Computed values

[DFT (PBE)] inverse spinel Mg2SnO4 (Imma), Al substituting for Mg (Al(Mg)) (4-fold site), 1 out of 8: cell parameter a = 6.131 Å, lattice parameter b = 6.278 Å, length of lattice vector c = 8.682 Å, average nearest-neighbor distance at the 4-coordinate dopant site = 1.849 Å, ΔV/V (per-atom volumes) = -0.011 %